Calculated properties

When the etch step (*Si)2(*SiH)Si(OH) + HF(g) → (*Si)(*SiH)SiF(OH) + *SiH (HF breaking the Si-Si back bond) on Si(100)(2×1) with two H atoms per dimer (one on each Si) (1.18 nm² surface cell) is calculated with RPBE//r²SCAN+rVV10 (remark: not checked against measurements), the adsorption energy of the pre-reaction complex (negative if exothermic) is -0.19 eV and the ΔE_rxn from isolated reactants to product is -0.28 eV. We ran rev-vdW-DF2//r²SCAN+rVV10 on the reaction O-Si(nPr)(OMe)2* + H2O → O-Si(nPr)(OH)(OMe)* + MeOH (co-reactant's ligand exchange; following O-H* + Si(nPr)(OMe)3 → O-Si(nPr)(OMe)2* + MeOH; the grafted Si is bonded to one O of the surface) on amorphous SiO2 surface with an OH density of 4.1 nm⁻² (1.45 nm² surface cell) (remark: not checked against measurements; one patch of a glass that a learned potential made) and found that its precursor-state adsorption energy before reaction (negative = bound) is -0.32 eV, its overall reaction energy, from separated reactants to separated products is 0.17 eV, its best-site reaction energy including product desorption, from separated reactants to separated products (best of the sites found) is 0.13 eV, its ΔE_rxn from the separated reactants to the adsorbed products, prior to desorption is -0.12 eV and its product desorption energy is 0.29 eV. We ran HSE06-D3(BJ)//r²SCAN+rVV10 on the reaction PH3(g) → PH2* + H* (dissociative adsorption; PH2 goes to the Si atom and H to the Ge atom) at two bonded surface atoms (bare Si and bare Ge) on otherwise H-terminated Si(110) (1.25 nm² surface cell) (remark: not checked against measurements) and found that its precursor-state adsorption energy before reaction (negative = bound) is -1.24 eV and its energy of reaction, from isolated reactants to product is -2.10 eV.